Calculated properties

formula, case, method, mean Bader charge of Nd [e], mean Bader charge of Hf [e], mean Bader charge of O [e]
antipolar orthorhombic (Pbca) HfO2 with Nd on 6.25% of the cation sites and compensating vacancies on 1.56% of the O sites, "clamped to the polar phase's (111) plane at 0% biaxial strain, in its own lowest orientation, one quasi-random Hf30Nd2O63 cell", r2SCAN+rVV10, 2.20, 2.73, -1.37